compound, case, functional, remark, "EB, positive when bound, relative to interstitial H 4.5 Å deep in amorphous Al2O3, EF = E_VBM of amorphous InGaZn4O7 [eV]", "binding energy relative to interstitial H 4.5 Å into amorphous Al2O3, bound positive, midgap Fermi level of amorphous InGaZn4O7 [eV]"
"missing O atom with H added, near the boundary of amorphous Al2O3 on amorphous InGaZn4O7", 0.1 Å into the amorphous Al2O3 from interface 1, DFT-HSE06, one site in one model; a nearby site is lower; a lower state of another sort isn't counted; a lower structure may be missing; the passivant doesn't stay bonded at the defect; includes a wider rearrangement of the stack; not checked against measurements, -0.94, -0.94